Simulation summary

## GaAs (space group P4₂/mnm), holes in the valence band
HSE06 with spin–orbit coupling results
S (900 K, doping 1e+18 cm⁻³): 604 μV/K
S (900 K, doping 1e+19 cm⁻³): 408 μV/K
S (900 K, doping 1e+20 cm⁻³): 225 μV/K
S (900 K, doping 1e+21 cm⁻³): 98 μV/K

## Bi₂MgTe₄ (space group R-3m), electrons as charge carriers
r2SCAN with spin–orbit coupling results
remark: The undoped crystal's own electrons and holes change the coefficient by 10 μV/K or more up to 10¹⁸ per cm³ at 300 K, up to 10¹⁹ at 600 K and up to 10¹⁹ at 900 K, and the second set's often at heavier doping and lower temperature too. Those values hang on the gap, and on giving electrons and holes the same relaxation time. r2SCAN usually makes a gap too narrow. HSE06 gives these bands a gap of 0.16 eV
S (900 K, doping 1e+18 cm⁻³): -73 μV/K
S (900 K, doping 1e+19 cm⁻³): -115 μV/K
S (900 K, doping 1e+20 cm⁻³): -143 μV/K

## rock-salt ScAs (space group Fm-3m), electrons as charge carriers
HSE06 with spin–orbit coupling results
S (900 K, doping 1e+18 cm⁻³): -15 μV/K
S (900 K, doping 1e+19 cm⁻³): -15 μV/K
S (900 K, doping 1e+20 cm⁻³): -16 μV/K
S (900 K, doping 1e+21 cm⁻³): -24 μV/K

## CaMgGeO₄ olivine, electrons as charge carriers
HSE06 with spin–orbit coupling results
S (900 K, doping 1e+18 cm⁻³): -529 μV/K
S (900 K, doping 1e+19 cm⁻³): -333 μV/K
S (900 K, doping 1e+20 cm⁻³): -152 μV/K